* HfGe3Se6S2, sheet: WC density of states within about 0.2 eV of the Fermi level 0.276 states/eV per atom
* PtPd2NiGe4 in Pm: GGA-PBE volume 16.0 Å³/atom
* arsenic trisulfide, 2D form, -1% uniaxial strain in its plane, at right angles to a shortest lattice vector: GGA-PBEsol theoretical band gap 2.11 eV
* orthorhombic sodium hydroxide, +4.5% biaxial strain in the (001) plane: r²SCAN (remark: doubtful) shortest distance from Na to its first shell of neighbours 2.287 Å
* MnCoNi2 in Pmm2: PET-OMat-S (machine-learned potential) formation energy -0.05 eV/atom
* SiGe₃O₈ in Immm: PBEsol+D3 volume 9.1 Å³/atom
* Hg₄Mg₂Se₃Te₃ in P3m1: HSE03 theoretical band gap 0.00 eV
* GaInO₃ in R3̄, -0.8% biaxial strain in the (0001) plane: HSE06@PBE theoretical band gap 3.37 eV; vs measured: unstrained GaInO3 (β-Ga2O3 type, C2/m): band gap = 3.3 eV (approximate)